Simulation summary

ωB97M-V//ωB97X-D3(BJ) gives the gas-phase dissociation InH2(OH2)⁺ → InH2⁺ + H2O (remark: not checked against measurements) a ΔE of dissociation at 0 K of 1.26 eV. r2SCAN+rVV10 predicts that H2O/a-SiO2 (dried surface, strained exposed Si, 1.4 free OH nm⁻²) (coverage 0.69 × 10¹⁴ cm⁻², molecular state) (remark: one small patch, and a learned potential made the glass; the surface is metastable, as it has a lower form; at best metastable, as a reacted form is lower in r2SCAN+rVV10) has an adsorbate charge state from Bader charge analysis (net charge, electron gain negative) of 0.00 e and an adsorption-induced vacuum level shift of -0.44 eV. r2SCAN gives Cl_O in amorphous In-Ga-Zn-O (In:Ga:Zn = 5:1:6) (on a threefold-coordinated O site with Zn (1.90, 1.93 Å) and In (2.09 Å) neighbors in the pristine host) (remark: a learned potential made the glass; not checked against measurements; one site in one model; includes a lasting rearrangement of the glass) an O vacancy filling energy relative to ½Cl2 (q = 0 empty, q = +1 filled, EF at the CBM, negative if exothermic) of -2.56 eV and an O vacancy filling energy relative to ½Cl2 (q = +2 empty, q = +1 filled, EF at the CBM, negative if exothermic) of -1.89 eV. PBEsol predicts that P42/nmc tetragonal HfO2 containing 6.25% cerium on the metal sites (epitaxial constraint: polar phase (001), biaxial strain -2%, orientation of lowest energy for this phase, 1 SQS, Hf30Ce2O64) (remark: the same calculation in r2SCAN+rVV10 missed its lab check) has a film energy relative to the polar orthorhombic phase (Pca2_1) film of 50.2 meV per formula unit. HSE06 (partly with r2SCAN force constants) + T-matrix and Boltzmann transport predicts that Al_{Ga} in β-Ga2O3 (Ga(tet) site, q = 0, N_def = 1e20 cm⁻³, isotropic average) (remark: the same calculation in r2SCAN missed its lab check; probably a little high, from the phonon mesh) has a relative decrease in lattice thermal conductivity κL at 300 K of 3.6 % and an extra thermal resistivity at T = 300 K of 2.3 m K/kW. r2SCAN ΔSCF on r2SCAN+rVV10 geometries predicts that a surface Ir atom (bonded to 9 Ir, and to Br of the adsorbate; level with the adsorbate-free surface's top heavy atom; one of 3 alike) beside adsorbed atomic Br on Ir(111) (clean surface) (θ = 0.98 nm⁻²) has an Ir 4f7/2 binding energy (referenced to the Fermi level, calibrated to one measured line) of 60.45 eV, an Ir 4f7/2 CLS relative to the substrate component of -0.36 eV, an initial-state term of ΔEB(Ir 4f7/2) relative to the substrate line of -0.44 eV and a screening component of the substrate-referenced iridium 4f7/2 binding-energy shift of 0.08 eV. rev-vdW-DF2//r2SCAN+rVV10 gives SiH4 adsorbed on a bare amorphous Al2O3 slab (coverage 0.90 × 10¹⁴ cm⁻², molecular state) (remark: not checked against measurements; one small patch, and a learned potential made the glass; at best metastable, as a reacted form is lower in r2SCAN+rVV10) an E_slab+ads − E_slab − E_ads,free of -0.35 eV. LAK on r2SCAN geometries gives an In atom (bonded to 5 O at 2.04 to 2.64 Å) in amorphous 3:1:2 indium-gallium-zinc oxide (pristine, quenched model 5) (remark: such values missed their lab check, which had only other elements; a learned potential made the glass; the sign means little, as η is near 1) a ¹¹⁵In quadrupolar coupling constant C_Q of -298 MHz.